DFT results

Compound & Space group & System & Theory & Remark & Net p spin on the atom (in its PAW sphere) [electrons] \\
\hline
monoclinic HfO2 & P21/c & N on O's site next to N on O's site, charge -1, spin 1/2, on the O site with 4 Hf at a mean 2.20 Å and the O site with 4 Hf at a mean 2.20 Å, about Ci symmetry, nucleus: N with 4 Hf at 2.11 to 2.25 Å, part of the defect and with the most spin, mean of 2 alike & HSE06 & this charge is never the stable one & 0.287 \\